Computed values

PBE0-D3(BJ)/SMD//B3LYP-D4 gives hydrolytic scission of the Si–O bond of Si(OSiH3)2(CH3)–OSiH3, a molecular model of low-k organosilicate glass, promoted by ethylenediamine (EDA) in water (associative pathway, 3 additional explicit waters, etchant concentration 1 mol/L) (remark: this method missed its lab check) a Gibbs energy change ΔG for forming the prereaction complex from the separated reactants at 25 °C of 26.6 kJ/mol, a G(TS1) − G(separated reactants) for Si–O bond formation with H transfer at 25 °C of 63.1 kJ/mol, a free energy ΔG of the reaction intermediate referenced to infinitely separated reactants (adduct, 25 °C) of 44.0 kJ/mol, a Gibbs free energy of TS2 (Si–O bond cleavage) relative to the separated reactants at 25 °C of 57.3 kJ/mol and a product-complex free energy at 25 °C, referenced to the free reactants of 9.6 kJ/mol.
ωB97M-V/C-PCM//B3LYP-D4 predicts that the aqueous cleavage of the Si-N bond of Si(NHSiH3)(NH2)2-NHSiH3 (a cluster model of silicon nitride) by acid hydrolysis with H3O⁺ (3 further explicit waters, etchant at 1 mol/L, associative path) (remark: this method missed its lab check; probably overstates the barrier, as another protonated group would leave first; ωB97M-V's Si-N barriers are far below those from measured etch rates) has a Gibbs free energy of activation ΔG‡ at 25 °C for the greatest climb from the reactants or any previously reached minimum of 65.9 kJ/mol and a log10 of the per-bond transition state theory rate in s⁻¹ at 25 °C in 1 M etchant of 1.2.
transition-state theory on r2SCAN+rVV10 gives the reaction O-H* + Ru(EtCp)(dmpd) → O-Ru(dmpd)* + EtCpH (Ru(EtCp)(dmpd) = (2,4-dimethylpentadienyl)(ethylcyclopentadienyl)ruthenium) on Cu2O(100) with 5.6 bridging OH/nm² (model of native copper oxide) (A = 1.43 nm², P = 10 Pa) (remark: this method missed its lab check on sticking probabilities; a higher saddle may lie on the way; crowded by its periodic images; with estimated vibrations) a log10(A / s⁻¹) for the reaction from the adsorbed state at 250 °C of 12.1 and a lg(k/s⁻¹) for the reaction starting from the adsorbed state, 250 °C of -4.6.
rev-vdW-DF2 predicts that the reaction Al(CH3CH(CH2)CH3)2(dmap)* → Al(CH3CH(CH2)CH3)2* + dmap* on Al/Ni-terminated NiAl(110) (dmap: 1-dimethylamino-2-propoxide) (remark: this method puts whole depositions too far uphill) has an energy of reaction with all species adsorbed separately of 0.40 eV.
harmonic transition-state theory on optB88-vdW//rev-vdW-DF2 gives the reaction cyclo[CH(SiH2)CHCHCHCH]* → cyclo[CH(SiH)CHCHCHCH]* + H* on Si-terminated PtSi(011) (axes b < a < c) (remark: the same calculation in rev-vdW-DF2 missed its lab check on barriers; the barrier may be too low, as DFT didn't follow the whole path) a log10(kf/s⁻¹) at 200 °C of 5.3, a log10(kf/s⁻¹) at 300 °C of 6.7, a log10(kf/s⁻¹) at 400 °C of 7.6 and a log10 of the backward rate constant in site⁻¹ s⁻¹ at 300 °C and unit coverages of 5.0.
r2SCAN on r2SCAN+rVV10 geometries predicts that a surface Mo atom (bonded to 10 Mo, and to C and Mo of the adsorbate; level with the adsorbate-free surface's top heavy atom) beside the adsorbed product of the step Mo(CO)6 → Mo(CO)5* + CO* on Mo(110) (clean surface) (adsorbate coverage of 0.89 per nm²) (remark: the product may have lower forms) has a Bader charge on Mo in the ground state of 0.19 e and a net Bader charge of the core-ionized molybdenum atom, core-hole charge included of -0.28 e.
transition-state theory on r2SCAN+rVV10 predicts that the reaction HfCl4 → HfCl3* + Cl* at a full inhibitor layer of aniline (bound by aniline + OH* → C6H6N* + H2O; 3.6 per nm²), less one molecule per cell, on wz-CoO(0001) with 5.7 bridging OH nm⁻², as a model of the native oxide on cobalt (A = 1.40 nm², P = 10 Pa) (remark: not checked against measurements; the product can fall back, so it assumes a further step that takes 1 s; with estimated vibrations) has a log10(net TOF / s⁻¹) at 150 °C, without competing reactions of -1.9, a log10(net TOF / s⁻¹) at 250 °C, without competing reactions of -1.3 and a log10(net TOF / s⁻¹) at 350 °C, without competing reactions of -0.9.
DFT (LDA) predicts that TiO2 in its rutile form ((110) film of P42/mnm symmetry, in-plane lattice interpolated 25% of the way from unstrained to IrO2, rutile prototype axes a ≤ b) (remark: not checked against measurements) has a unit-cell edge length a of 4.523 Å, a b of 4.523 Å, a cell length c of 2.974 Å and a V/f.u. of 30.42 Å3.
ωB97X-D3(BJ) gives gaseous GaH2(NHtBu)⁺ (doublet, cation of: (tert-butylamido)dihydridogallium) a Hirshfeld charge of the gallium atom of 0.59 e, a Hirshfeld partial charge of each terminal H ligand at the Ga center of -0.07 e, a Hirshfeld charge on the tert-butylamido ligand of 0.54 e, a Ga Hirshfeld spin population of 0.03, a Hirshfeld spin population per terminal H on the central Ga of 0.02 and a Hirshfeld spin population on the tert-butylamido ligand of 0.94.
DFT-PBEsol predicts that non-polar orthorhombic (Pbcn) Hf0.75Zr0.25O2 with uncompensated vacancies on 3.12% of the O sites (stress-free, one quasi-random Hf24Zr8O62 cell) (remark: not checked against measurements) has a theoretical band gap Eg (counting any defect levels) of 0.9 eV.
HSE06 + Boltzmann transport with a constant mean free path predicts that SrAuCd in Pnma (r2SCAN structure, axes b < a < c) (remark: not checked against measurements) has a transverse orbital magnetoresistance ratio averaged over three axes for field times mean free path of 100 T nm of 2.8 %, a transverse orbital magnetoresistance ratio averaged over three axes for field times mean free path of 1000 T nm of 56 %, a longitudinal orbital MR (three-axis average, field × mean free path = 100 T nm) of 1.4 % and a longitudinal orbital MR (three-axis average, field × mean free path = 1000 T nm) of 21 %.
DFT-r2SCAN predicts that brittle cleavage parallel to the (100) crystallographic plane of HfO2 (hafnia) in P2_1/c, No. 14 (monoclinic baddeleyite phase, a < b < c, β = 100°, cleaved between atomic layers 0.72 Å apart, both surfaces O-terminated) has a decohesion energy without relaxation at a separation of 0.15 Å beyond the equilibrium interplanar spacing of 0.219 J/m2, a decohesion energy without relaxation at a separation of 0.3 Å beyond the equilibrium interplanar spacing of 0.712 J/m2, a decohesion energy without relaxation at a separation of 0.45 Å beyond the equilibrium interplanar spacing of 1.306 J/m2, a decohesion energy without relaxation at a separation of 0.6 Å beyond the equilibrium interplanar spacing of 1.905 J/m2, a decohesion energy without relaxation at a separation of 0.8 Å beyond the equilibrium interplanar spacing of 2.625 J/m2 and a decohesion energy without relaxation at a separation of 1.05 Å beyond the equilibrium interplanar spacing of 3.341 J/m2.
HISS predicts that Nb_Si in α-quartz silicon dioxide (spin magnetic moments of 2 and 1 μB in charge states -1 and -2, respectively) (remark: one vibration describes it poorly; from an extrapolated curve; such values missed their lab check) has a S (q = -2, from the q = -1 geometry) of 75.
RPBE//rev-vdW-DF2 predicts that the decomposition of surface-bound CH3C(O)NCH to surface-bound CH3C(O)NC and hydrogen adatom on Ir(111) (remark: not checked against measurements) has an energy of reaction with all species adsorbed separately of -0.44 eV.
HISS gives interstitial H in non-crystalline In-Ga oxide of metal ratio In:Ga = 1:2 (180-atom supercell, sample 4, EF at the CBM, referenced to ½H2) (remark: a learned potential made the glass; not checked against measurements) a formation energy E^f[X^q] of the lowest-energy site, q = +1 of -0.82 eV and a formation energy at the most stable site in charge state -1 (hydride only at charge -1) of 0.01 eV.
RPBE//r2SCAN+rVV10 predicts that a neutral P atom on Si's site in H-terminated Si(001)-(2×1) under −1.5% biaxial strain (A = 2.29 nm² per surface cell) (remark: r2SCAN+rVV10 missed its lab check) has an E(layer 6) − E(layer 9) of 0.01 eV and a segregation energy from the ninth atomic layer to the top atomic layer, with that site's H gone to the gas as ½ H2 (negative if favourable) of -0.72 eV.
HISS predicts that V_Ge in germanium-I (spin magnetic moments of 2 and 1 μB in charge states -2 and -3, respectively) (remark: the spin is unsure; such values missed their lab check) has a luminescence band width at 0 K for capture of an electron by the defect with charge -2 of 0.09 eV and a PL band width W(0 K) for hole capture by the -3 state of 0.06 eV.
transition-state theory on rev-vdW-DF2//r2SCAN+rVV10 predicts that the reaction Mo(NtBu)2(NMe2)2 → Mo(NtBu)2(NMe2)* + NMe2* (Mo(NtBu)2(NMe2)2 = bis(tert-butylimido)bis(dimethylamido)molybdenum) at a full inhibitor layer of acetylacetone (enol) (bound by Hacac → C5H7O2* + ½ H2; 2.7 per nm²) on bare W(110) slab (A = 1.48 nm², P = 10 Pa) (remark: not checked against measurements; from a constrained structure, not a true saddle; with estimated vibrations) has a lg(k/s⁻¹) for the reaction starting from the adsorbed state, 250 °C of -31.1.
r2SCAN on HSE06 geometries predicts that N on O's site next to interstitial H in Si2N2O in Cmc21 (charge -1, spin 1/2, about Cs symmetry, nucleus: O with 2 Si at 1.62 Å, 3.44 Å from the atom with the most spin) (remark: this charge is never the stable one; in a test radical the isotropic part was over 25% off the all-electron value) has a ¹⁷O A_iso of -28.5 MHz and a ¹⁷O dipolar hyperfine coupling T (A∥ = a_iso + 2T) of -4.18 MHz.
B3LYP-D4/C-PCM predicts that the second intermediate in the aqueous cleavage of the Si-N bond of Si(NH2)2(OH)-NHSiH3 (a cluster model of silicon nitride) by water (helped by NH4⁺) (3 further explicit waters, etchant at 1 mol/L, associative path; at this point: adduct) has a Si–N distance to the leaving group of 2.000 Å.
r2SCAN+rVV10//rev-vdW-DF2 gives Rh(CH2CHCH) on Rh(111) (remark: the same calculation in rev-vdW-DF2 missed its lab check; the slab's lower magnetic state isn't used) an E_form (ref. Rh(s), CH4(g), H2(g)) of 3.57 eV.
CCSD(T)//ωB97X-D3(BJ) predicts that the gas-phase dissociation AlMe2(NEtMe) → AlMe(NEtMe) + CH3 (remark: not checked against measurements) has a D_0 of 3.57 eV.
PBE0-D3(BJ) predicts that gaseous PH2(SH) has an electric dipole moment of 0.50 D, a highest occupied molecular orbital eigenvalue, ε_HOMO of -7.50 eV, a theoretical HOMO–LUMO gap of 6.80 eV, a zero point energy of 71.0 kJ/mol, a S°_298 of 267 J/(mol K) and a harmonic wavenumber of the strongest infrared band of 2401 1/cm.
transition-state theory on rev-vdW-DF2//r2SCAN+rVV10 predicts that the reaction SiH2Cl2(g) → SiH2Cl* + Cl* (dissociative adsorption) at the two atoms of one dimer (bare Si and bare Si) on otherwise H-covered Si(001)-2×1, with one Ga atom in the nearest like top site that isn't bonded to the site (no H on Ga, 2.36 nm² cell) (remark: r2SCAN+rVV10 missed its lab check on barriers) has a log10 of the reaction rate per free site in s⁻¹ from the gas at 1 Torr and 400 °C of 3.2, a log10 of the reaction rate per free site in s⁻¹ from the gas at 1 Torr and 600 °C of 2.8, a log10 of the reaction rate per free site in s⁻¹ from the gas at 1 Torr and 800 °C of 2.6, a log10 of the reaction rate per free site in s⁻¹ from the gas at 1 Torr and 1000 °C of 2.5, a log10 k_ads→TS (k in s⁻¹) at 400 °C of 11.0 and a log10 k_ads→TS (k in s⁻¹) at 600 °C of 11.2.
LDA on r2SCAN+rVV10 geometries gives polar orthorhombic Pca2₁ HfO2 with Sr on an Hf site paired with a vacant O site at the 180° domain wall on (010) (same tetragonal distortion in both domains, no polar-layer offset, q = 0, complex at nonpolar parent coordinates (0, 0, 0) and (0.25, -0.25, 0.25), 3-coordinate O site, 53 Å² of DW per complex, DW motion without O leaving its cation tetrahedron) (remark: not checked against measurements; the defect partly reverses its neighbours; the defect changes its form as the wall passes; a layer can be half reversed, so the wall's places are only nominal; an upper bound) an activation energy for the domain wall to step through the defect (easier direction) of 0.060 eV, an Ea for the wall step through the defect, harder direction of 1.762 eV, an overall DW propagation barrier across the defect site (easier direction) of 0.813 eV and an overall energy barrier for the domain wall to pass the defect, harder direction of 1.861 eV.
HISS predicts that non-defect O atom near the interface of a-InGaZnO4 with an a-SiO2 overlayer (2.2 Å into the amorphous InGaZnO4 from interface 2, total charge +1, reaction: O-H → H on another O, sought towards the channel's middle) (remark: one path at one site in one model; the products have a lower arrangement; not checked against measurements) has a barrier height for the reverse reaction of 0.58 eV and a reaction energy (negative = exothermic) of 0.17 eV.
B3LYP-D4/C-PCM with 12 explicit outer waters gives HNCS in an aqueous medium (singlet, protonated at N; ligand, in any protonation state: thiocyanate) (remark: a structure keeps a stray imaginary mode) an average number of HBs donated to the outer solvating waters of 1 and an average number of hydrogen bonds accepted from outer-sphere water molecules of 0.0.
r2SCAN+rVV10 gives the ligand transfer F* + BCl3 → Cl* + BFCl2, which hands Cl to a top Al atom (originally bonded to 5 F) on surface site with coordination number 5 on α-AlF3(01-12) (surface area of 1.92 nm² per cell) (remark: the saddle may be that of another motion) a chlorine-aluminum distance in the transition-state geometry, for the bond that forms of 2.18 Å, a boron-fluorine distance in the transition-state geometry, for the bond that forms of 1.38 Å, a boron-chlorine distance in the transition-state geometry, for the bond that breaks of 3.17 Å, a fluorine-aluminum distance in the transition-state geometry, for the bond that breaks of 1.95 Å and a lower bound on the imaginary frequency of the transition state of 25 1/cm.
ωB97M-V/SMD//B3LYP-D4 with no outer waters and a literature proton hydration energy predicts that the acid dissociation [Fe(NH3)3(H2O)3]²⁺ ⇌ [Fe(NH3)3(OH)(H2O)]⁺ + H2O + H⁺ in water (remark: this method missed its lab check; the method's mean absolute error on like measurements is 4.1 log units) has an acidity constant pK_a at 25 °C of 8.2 and a standard Gibbs free energy change for the reaction at 25 °C of 47.0 kJ/mol.
DFT-r2SCAN gives an In atom (bonded to 5 O; 3.72 Å from the defect) at an O vacancy (charge +2; the missing O was bonded to 1 In and 2 Zn; nearest metals In at 2.4 Å, Zn at 2.4 Å, Zn at 2.7 Å, In at 3.6 Å and In at 3.7 Å) in amorphous In-Zn oxide (In:Zn = 5:1) (remark: not checked against measurements; a learned potential made the glass; without the cell's charged background, about 0.2 eV higher per unit of positive charge; with the core hole its sign may differ) an In 1s binding energy shift without final-state effects, relative to the In average in the defect-free film of 0.24 eV and an In 1s BE shift (initial state only, same atom, defective minus pristine) of -0.13 eV.
rev-vdW-DF2 gives CH3CH2CH2C on the Al-terminated (110) surface of Al3Ti a shortest adsorbate-to-substrate C–Al bond distance of 2.00 Å, a shortest adsorbate-to-substrate C–Ti bond distance of 2.08 Å and a longest C-C bond length in the adsorbate of 1.54 Å.
r2SCAN ΔSCF predicts that an In atom (with a share of the trapped electrons; neighbours O at 2.15, 2.22, 2.26, 2.27 and 2.30 Å; nearest metal In at 2.81 Å; 2.7 Å from the defect) at interstitial H (charge -1; as a hydroxyl; nearest metals Zn at 2.3 Å, Ga at 2.5 Å, In at 2.7 Å, In at 2.7 Å and In at 2.7 Å) in amorphous In-Ga-Zn oxide (In:Ga:Zn = 3:2:1) (remark: not checked against measurements; a learned potential made the glass; it may ionize in a larger cell; metals trap two of the electrons, and in HSE06 such forms are almost never as stable as charge +1; includes a lasting rearrangement of the glass; without the cell's charged background, about 0.2 eV higher per unit of positive charge) has an In 3d binding energy relative to the average for indium in the defect-free film of -0.51 eV.